Simulation summary

## gaseous Si(NEtMe)(OMe)3, name: (ethylmethylamino)trimethoxysilane
binary-encounter-Bethe (BEB) theory on G0W0 levels//ωB97X-D3(BJ) results
remark: not checked against measurements
electron energy at the peak of the ionization cross section: 78 eV

## amorphous Ga-Zn-O with Ga:Zn = 1:2, Ga atom (bonded to 4 O; 2.93 Å from the defect) at an O vacancy (charge +2; the missing O was bonded to 2 Ga and 1 Zn; nearest metals Zn at 2.8 Å, Ga at 2.9 Å, Ga at 3.0 Å, Zn at 3.0 Å and Ga at 3.3 Å)
r²SCAN results
remark: not checked against measurements; a learned potential made the glass; includes a lasting rearrangement of the glass; without the cell's charged background, about 0.2 eV higher per unit of positive charge; with the core hole its sign may differ
initial-state Ga 1s binding-energy shift (relative to its element's mean in the defect-free film): 0.61 eV
initial-state Ga 1s binding-energy shift (relative to the same atom without the defect): 0.45 eV